Simulation summary

- tantalum molybdenum sulfide TaMo$_3$S$_8$ (#187), +4.5% biaxial strain in the (0001) plane: PBE+D3(BJ) density of electronic states g(E) within roughly 0.4 eV on either side of the Fermi level 0.198 states/eV per atom, strain energy E$_s$ 56.22 meV per atom, average in-plane normal stress (+ tensile, − compressive) 10.69 GPa